Simulation summary

aqueous reaction SnF3-OSi(OH)3 + H3PO4 (Sn–O cleavage, Sn silicate cluster model), 3 further explicit waters, etchant at 1 mol/L, a path on which the metal first binds the new group by ωB97M-V/SMD//B3LYP-D4 (remark: this method missed its lab check; the metal has fewer neighbors than in many solids, so may react far more easily than its film; the metal may hold too few waters; ωB97M-V's barriers on metals are below measured ones; forms with a further bridge, which can be much lower, were left out) → Gibbs energy barrier at 25 °C (largest rise from the reactants or any minimum reached first) 58.2 kJ/mol, log10 of the Eyring rate per bond in s⁻¹ (25 °C, 1 mol/L of etchant) 2.6
substitutional Rh at the Si site 0.6 Å below the Co/Si-terminated CoSi(100) surface by BEEF-vdW on rescaled rev-vdW-DF2 geometries (remark: the same calculation in rev-vdW-DF2 missed its lab check on pure metals) → segregation energy (from the like site 4.4 Å deep, negative if this site is favored) -0.61 eV
Bi_3 cluster on H-terminated 4H-SiC(0001) (one H per top-layer Si atom), lowest form found, unreacted with the surface by rev-vdW-DF2 (remark: the same calculation in r2SCAN+rVV10 missed its lab check; rests on an intact structure that is metastable against reacting with the surface) → binding energy per atom against isolated adatoms (positive if bound) 1.70 eV, energy to detach one atom as an isolated adatom 2.24 eV
amorphous phase of In-Ga-Zn-O with 1:3:2 cation stoichiometry, Ga atom (neighbours O at 1.81, 1.82 and 1.86 Å; H at 1.67 Å; nearest metal Zn at 2.85 Å; 1.67 Å from the defect) at an O vacancy holding one H (charge +1; as H on metal; the missing O was bonded to 2 Ga and 1 Zn; nearest metals Ga at 1.8 Å, Ga at 1.9 Å, Zn at 2.2 Å, Ga at 2.9 Å and Zn at 3.4 Å) by r²SCAN (remark: not checked against measurements; a learned potential made the glass; without the cell's charged background, about 0.2 eV higher per unit of positive charge; with the core hole its sign may differ) → initial-state Ga 1s binding-energy shift (relative to its element's mean in the defect-free film) 0.81 eV, initial-state Ga 1s binding-energy shift (relative to the same atom without the defect) 0.62 eV
TiSi (titanium monosilicide) in No. 62, V_Ti–Br complex, Br next to 4 Si and 4 Ti, host Si displaced off the lattice sites, including the vacancy's formation, Br taken from HBr with release of H2, removed Ti referred to the pure element by r²SCAN+rVV10 on rescaled r²SCAN geometries (remark: not checked against measurements) → solution energy (without zero-point energy) 5.64 eV, solution energy (with zero-point energy from r2SCAN) 5.65 eV
hydroxylated (101) face of α-cristobalite SiO2 with 4.9 OH nm⁻² present as single silanols, band of the Mo-O stretch of O bonded to Mo (one mode per cell) at the reacting site after the step O-MoOCl3* + H2O → O-MoOCl2(OH)* + HCl (earlier: MoOCl4 binds at O-H and loses Cl as HCl), 1.6 nm² cell by r²SCAN+rVV10 (remark: not checked against measurements; the product may have lower forms) → infrared intensity (per cell, field normal to the surface) 17 km/mol
lone W adatom on the Ir-alloyed Mo(110) surface, with Ir in 25% of top-layer sites by r²SCAN+rVV10 (remark: the added element's arrangement is assumed) → distance to the nearest Mo atom (at the easiest hop's saddle) 2.31 Å, height above the clean surface's outermost atom (at the easiest hop's saddle) 1.75 Å, Bader charge (at the easiest hop's saddle) -0.04 e, magnitude of its Hirshfeld spin moment (at the easiest hop's saddle) 0.00 μB
reaction AlH2(EtCp)* → AlH2* + (EtCp)* on Al-terminated Ni2Al3(10-11) by harmonic transition-state theory on r²SCAN+rVV10//rev-vdW-DF2 (remark: the same calculation in rev-vdW-DF2 missed its lab check on barriers; an adsorbate's ring lies on the surface, and has nearly left its metal) → log10 of the forward rate constant in s⁻¹ (200 °C) 8.1, log10 of the forward rate constant in s⁻¹ (300 °C) 9.4, log10 of the forward rate constant in s⁻¹ (400 °C) 10.4
pristine β-Si3N4(0001), I atom (bonded to Si, and to Si of the surface; one of 2 alike) of intact adsorbed SiH2I2, coverage 0.67 per nm² by r²SCAN ΔSCF on r²SCAN+rVV10 geometries (remark: not checked against measurements; the surface is metastable, as it has a lower form; at best metastable, as a reacted form is lower) → core-level I 3d5/2 binding-energy shift (relative to I bonded to Si in gaseous SiH2I2) 0.39 eV, initial-state part of the I 3d5/2 shift (relative to I bonded to Si in gaseous SiH2I2) 1.93 eV, final-state (screening) part of the I 3d5/2 shift (relative to I bonded to Si in gaseous SiH2I2) -1.54 eV
C-type yttrium oxide, germanium–hydrogen defect pair (Ge_Y–H_i), charge +1, spin 1/2, on the Y site with 6 O at a mean 2.28 Å, about C1 symmetry, nucleus: O with 1 Ge at 1.85 Å and 3 Y at 2.33 to 2.54 Å, 1.85 Å from the atom with the most spin by r²SCAN on HSE06 geometries (remark: this charge is never the stable one) → quadrupole coupling eQVzz/h of ¹⁷O -4.80 MHz, net spin on the atom (in its Voronoi cell) 0.121 electrons
ordered Ga0.5Al0.5Sb in No. 115, iridium dopant on a gallium site (Ir_Ga), an ordered alloy by DD-RSH-CAM (remark: a lower state may be missing) → highest stable charge 1 e
Mo(N(CH3)2)4 adsorbed on Si-terminated tetragonal MoSi2(112) precovered with 4.8 I per nm², 1.65 nm² cell by rev-vdW-DF2 (remark: includes a transfer of charge that depends on the cell, and is probably overstated) → longest Mo-N bond length within the adsorbate 1.95 Å, C-N bond length within the adsorbate 1.46 Å
cubic diamond (carbon), sulfur–vacancy defect pair (S_C–Vac_C), net spin 0 μB at charge 0 and 1 μB at charge -1 by HSE06 → transition level above valence band (0/-1) 3.64 eV, transition level below conduction band (0/-1) 1.65 eV
aqueous-phase conversion of [Mn(C6H5O2)(H2O)4]⁺ to [Mn(C6H4O2)(H2O)4] with release of H⁺, ligand, in any protonation state: catecholate by ωB97M-V/SMD//B3LYP-D4 with no outer waters and a literature proton hydration energy (remark: this method missed its lab check; the method's mean absolute error on like measurements is 4.1 log units) → pKa at 25 °C 7.5, standard Gibbs energy of reaction at 25 °C 42.7 kJ/mol
the aqueous oxidation of the Si-Si bond of Si(OH)-Si at a corner of a ten-atom cage cut from silicon and capped with H, as on a (111) face (a cluster model of silicon) by H2O2 with NH3, 3 further explicit waters, etchant at 1 mol/L, its parts already together, an alternative to the lowest path found, multistep oxidation by ωB97M-V/C-PCM//B3LYP-D4 (remark: this method missed its lab check) → Gibbs energy barrier at 25 °C (largest rise from the reactants or any minimum reached first) 68.3 kJ/mol
PO_ads on rhodium (100) by optB88-vdW//rev-vdW-DF2 (remark: the same calculation in rev-vdW-DF2 missed its lab check) → formation energy (against H2O(g), PH3(g) and H2(g)) -2.70 eV
TiSi2 (titanium disilicide) in No. 63, interstitial phosphorus (P_i), another low site, P takes a site of Si and pushes that atom out, P next to 3 Si and 4 Ti, host Si displaced off the lattice sites, 0.35 Å from the nearest ideal Si site by RPBE on rescaled r²SCAN geometries (remark: not checked against measurements; the lowest interstitial has a host atom off its site, which may take a high barrier to reach) → relative energy (above r2SCAN's most stable site, which has P next to 2 Si and 6 Ti, host Si displaced off the lattice sites; without zero-point energy) 0.09 eV
amorphous Ga2O3 (a-Ga2O3), O atom (neighbours Ga at 1.83 Å (which has 4 O), Ga at 1.86 Å (4 O), Ga at 1.96 Å (6 O); 3.93 Å from the defect) at an O vacancy with one H 2.4 Å away (charge -1; as H on metal; the missing O was bonded to 4 Ga; the metals nearest to the vacant site are Ga at 1.2 Å, Ga at 1.5 Å, Ga at 3.2 Å, Ga at 3.4 Å and Ga at 3.4 Å) by r²SCAN (remark: such values missed their lab check; a learned potential made the glass; metals trap two of the electrons) → quadrupole coupling C_Q of ¹⁷O 3.80 MHz, field-gradient asymmetry η 0.59
one Bi adatom at the A step of Hf(0001), the step with a square microfacet by PBEsol (remark: the same calculation in r2SCAN+rVV10 missed its lab check on barriers) → hopping barrier on the upper terrace 0.086 eV, hopping barrier along the step's foot 0.247 eV, barrier for descending the step by a hop, from its upper edge 0.749 eV, Ehrlich-Schwoebel barrier by a hop (descent saddle less terrace saddle) 0.812 eV, barrier for descending the step by exchange, from its upper edge 0.373 eV, Ehrlich-Schwoebel barrier by exchange (descent saddle less terrace saddle) 0.436 eV
O diffusing outward at the Ni-terminated δ-phase Ni2Si(100) surface, axes b < a < c, 1.9 O atoms/nm², from its most stable site up to 2.15 Å deep to that on the surface by RPBE + harmonic transition-state theory on rescaled rev-vdW-DF2 geometries and vibrations (remark: not checked against measurements; a whole plane shifted sideways, so it may depend on the slab's size) → log10 of the rate constant in s⁻¹ (200 °C) 10.7, log10 of the rate constant in s⁻¹ (300 °C) 11.1, log10 of the rate constant in s⁻¹ (400 °C) 11.4
bare, unpassivated (110) InAs, Al atom (in C2H6Al; bonded to 2 C, and to 2 As of the surface) of the adsorbed product of the step AlMe3 → AlMe2* + Me*, coverage 0.64 per nm² by HSE06 ΔSCF on r²SCAN+rVV10 geometries (remark: not checked against measurements; the product may have lower forms) → core-level Al 2p3/2 binding-energy shift (relative to Al bonded to 3 C in gaseous AlMe3) -1.50 eV
a 4-atom Co cluster on hydroxylated monoclinic HfO2(-111), with 2.3 terminal OH and 2.3 bridging OH per nm², lowest form found, unreacted with the surface by HSE06+D3(BJ)//r²SCAN+rVV10 (remark: the same calculation in r2SCAN+rVV10 missed its lab check) → binding energy per atom against isolated adatoms (positive if bound) 0.94 eV, binding energy per atom against free atoms (positive if bound) 2.26 eV, energy to split into adsorbed clusters of 2 and 2 atoms 0.89 eV
Ge DB (O_3 back-bonds) with added H near the GeO2/Ge(110) interface, 2.0 Å into the amorphous GeO2 from interface 2 by r²SCAN (remark: one site in one model; this method missed its lab check) → Ge-H bond length (charge state 0) 1.505 Å, harmonic Ge-H stretch wavenumber (charge state 0) 2255 cm-1, anharmonic Ge-H stretch wavenumber (charge state 0) 2190 cm-1, harmonic Ge-D stretch wavenumber (charge state 0) 1606 cm-1, anharmonic Ge-D stretch wavenumber (charge state 0) 1573 cm-1
O diffusion along the (21-31) twin boundary in hcp Ru by RPBE (remark: the same calculation in r2SCAN missed its lab check) → activation energy including any defect formation (along [-12-1-3]) 0.56 eV, activation energy including any defect formation (in the plane, perpendicular to [-12-1-3]) 1.59 eV, activation energy in the easiest direction minus the bulk's -0.43 eV, activation energy in the easiest direction minus the bulk's, plus the segregation energy -2.37 eV
amorphous In-Ga-O with In:Ga = 2:1, O atom (bonded to 3 In and 1 Ga; 2.36 Å from the defect) at an O vacancy holding two H (charge +2; as one H on metal and a hydroxyl; the missing O was bonded to 2 In and 1 Ga; nearest metals Ga at 1.9 Å, In at 2.2 Å, In at 2.2 Å, In at 3.4 Å and In at 3.7 Å) by HSE06 on r²SCAN geometries (remark: such values missed their lab check; a learned potential made the glass) → quadrupole coupling C_Q of ¹⁷O 2.27 MHz
HfS2 (P-3m1) with As on 1.04% of the S sites (3.1×10²⁰ cm⁻³), bulk layered crystal, periodic array of neutral dopants, at the undoped r2SCAN+rVV10 lattice, no spin-orbit coupling by TASK on r²SCAN+rVV10 geometries (remark: not checked against measurements) → shift on doping of the lowest level into which the valence band edge splits (majority spin) -0.175 eV, spectral weight of the lowest level into which the valence band edge splits (majority spin) 8 %, shift on doping of the second-lowest level into which the valence band edge splits (majority spin) -0.007 eV, spectral weight of the second-lowest level into which the valence band edge splits (majority spin) 18 %, shift on doping of the third-lowest level into which the valence band edge splits (majority spin) 0.105 eV, spectral weight of the third-lowest level into which the valence band edge splits (majority spin) 63 %
breakdown of Al(C2H5)3Cl already adsorbed on Al/Ru-terminated RuAl(110) into Al(C2H5)2Cl* and C2H5* by r²SCAN+rVV10//rev-vdW-DF2 (remark: the same calculation in rev-vdW-DF2 missed its lab check; a bond is so stretched that an adsorbate may be little more than its pieces; the slab's lower magnetic state isn't used) → activation barrier from the adsorbed reactant 0.54 eV
a single Cu adatom on two layers of pseudomorphic Cu on Pt(111) by PBEsol (remark: the added element's arrangement is assumed) → energy in the hcp hollow less that in the fcc hollow -0.171 eV
clean Ge(100)-p(2×2) with buckled dimers, band of the Hf-N stretch of N bonded to two C and Hf (one mode per cell) at the reacting site after the step Hf(NEtMe)4 → Hf(NEtMe)3* + NEtMe*, 1.3 nm² cell by r²SCAN+rVV10 (remark: the product may have lower forms) → mean length of the stretching bonds 2.019 Å, Cartesian force constant between the bond's two atoms (along the bond) 16.9 eV/Å², share of the named motion in the band 34 %
c-silicon, germanium–nitrogen defect pair (Ge_Si–N_Si), net spin 0 μB at charge +1 and 1 μB at charge 0 by r²SCAN (remark: the carrier changes its orbital on the way; such barriers missed their lab check, and real ones can be far lower) → classical capture barrier from the configuration-coordinate curves (hole capture at charge 0) 0.05 eV
amorphous Ga-Zn oxide (Ga:Zn = 5:1), O atom (of a hydroxyl; neighbours Ga at 2.08 Å (which has 5 O), Ga at 2.10 Å (5 O), Ga at 2.14 Å (5 O); H at 0.970 Å; 0.97 Å from the defect) at interstitial H (charge +1; as a hydroxyl; nearest metals Ga at 2.5 Å, Ga at 2.5 Å, Zn at 2.5 Å, Zn at 2.5 Å and Ga at 2.6 Å) by LAK with a full core hole on r²SCAN geometries (remark: such values missed their lab check; a learned potential made the glass; includes a lasting rearrangement of the glass) → shift of the onset of the O K-edge absorption (relative to the same atom without the defect) 1.75 eV, shift of the centroid of the O K-edge absorption (relative to the same atom without the defect) 0.90 eV
cubic gallium arsenide, carbon–vacancy defect pair (C_As–Vac_As), charge +1, spin 1/2, about Cs symmetry, nucleus: Ga with 4 As at 2.45 to 2.48 Å, 4.0 Å from the atom with the most spin, mean of 2 alike by HSE06 (remark: this charge is never the stable one; the isotropic part lacks core polarization) → principal ⁶⁹Ga hyperfine value (smallest in size) 57.6 MHz, principal ⁶⁹Ga hyperfine value (middle in size) 58.8 MHz, principal ⁶⁹Ga hyperfine value (largest in size) 69.2 MHz